Calculated properties

A B vacancy (V_B) in hexagonal boron nitride (at the measured lattice, charge -1, spin 1, about D3h symmetry, nucleus: B with 3 N at 1.44 to 1.45 Å, 3.77 Å from the atom with the most spin, mean of 6 alike) was studied in DFT-HSE06, where its ¹¹B nuclear quadrupole coupling eQV_zz/h equals 3.70 MHz, its nuclear quadrupole coupling asymmetry η equals 0.07, its atomic spin population (Voronoi partitioning) equals 0.004 electrons, its s contribution to the site's PAW-sphere spin magnetisation equals 0.001 electrons and its p contribution to the site's PAW-sphere spin magnetisation equals 0.002 electrons.